First-principles data

PBEsol on HSE06 geometries gives a pair made of Al substituting for Si and H at an interstitial site in β-Si3N4 in P63/m, hexagonal (charge -1, spin 1/2, about Cs symmetry, nucleus: N with 2 Si at 1.70 Å and 1 Al at 1.84 Å, 2.37 Å from the atom with the most spin) (remark: this charge is never the stable one) an isotropic part of the nitrogen-14 hyperfine tensor of 7.27 MHz, a ¹⁴N dipolar HFCC A_dip (A∥ = A_iso + 2A_dip) of 4.03 MHz and a net unpaired spin inside the atomic Voronoi polyhedron of 0.072 electrons.